DFT results

compound; symmetry; case; theory; remark; trajectory maximum of E_pot − E_pot(perfect crystal) [eV]
aluminum nitride AlN; #186; Al knock-on, wurtzite lattice, 4 N nearest neighbours, simulation cell of 192 atoms at 0 K, initial velocity at roughly 3° to [10-10] and 59° to the direction towards a bonded neighbour, along a line passing 0.5 Å from the N atom 3.6 Å in front, a single 97.2 eV recoil event; HSE06 on r2SCAN geometries; not checked against measurements; 67.36